Calculated properties

HfCu2Si2 (space group #139), Pb_Si, sublattice concentration 1/10
functional: DFT-PBEsol
substitution energy E_sub: 2.84 eV

fcc Fe (space group Fm-3m), Al substituting for Fe, 1 in 27
functional: DFT-PBEsol
remark: doubtful
substitution energy E_sub: -0.86 eV

SnPSe3 (space group #7), Ge_P (site 1 of 2), sublattice concentration 1/8
functional: PET-MAD-S 1.6 (machine-learned potential)
substitution energy E_sub: -0.04 eV

AlN (space group F-43m), Cr substituting for Al, 1 in 27
functional: DFT-HSE06
remark: doubtful: it includes the strain energy of another functional's geometry
substitution energy E_sub: 3.51 eV

CuSn2Sb3 (space group #9), Pb_Sn (site 2 of 2), sublattice concentration 1/12
functional: vdW-DF-cx
remark: doubtful: it includes the strain energy of another functional's geometry
substitution energy E_sub: 0.45 eV

Ti4BiN2S (space group #187), Zr_Ti (site 1 of 2), sublattice concentration 1/16
functional: DFT-r2SCAN
substitution energy E_sub: 0.04 eV

lead tetraborate (space group #31), P_O (site 1 of 4), sublattice concentration 1/28
functional: MACE-MPA-0 (machine-learned potential)
substitution energy E_sub: 7.63 eV

NaCl-type barium polonide, Sr_Ba, sublattice concentration 1/16
functional: r2SCAN+D3(BJ)-ATM
substitution energy E_sub: 0.28 eV

Sc4BBr3Cl2 (space group #2), I_Br (site 1 of 2), sublattice concentration 1/9
functional: MACE-MPA-0 (machine-learned potential)
substitution energy E_sub: 0.88 eV

AlB4P3As2 (space group #160), O_P (site 1 of 3), sublattice concentration 1/12
functional: r2SCAN+D3(BJ)
substitution energy E_sub: -0.12 eV

BaLa2ZnO5 (space group I4/mcm), Sr substituting for Ba, 1 in 4
functional: SG4
remark: doubtful: it includes the strain energy of another functional's geometry
substitution energy E_sub: 0.28 eV

Nb5Te4 (space group #87), Pb_Nb (12-fold site), sublattice concentration 1/15
functional: DFT-r2SCAN
substitution energy E_sub: 2.44 eV